r²SCAN molecular dynamics predicts that the recoil ejection of HfF from the surface of hydroxylated monoclinic HfO2(001), with 7.6 bridging OH per nm², then modified (added HF: 5.7 per nm²) (kick along the outward normal to the group HfF as a whole, which has 5 Hf-O and 1 Hf-F bonds to the surface and whose Hf lies 1.93 Å below the highest atom, 1.06 nm² cell at 0 K) (remark: not checked against measurements) has an estimated outward translational kinetic energy of emitted HfF$_2$(OH)$_2$(OH$_2$) far from the surface, given a recoil of 18.64 eV of 6.36 eV and an estimated outward translational kinetic energy of emitted HfF(OH)$_2$(OH$_2$) far from the surface, given a recoil of 29.54 eV of 11.69 eV.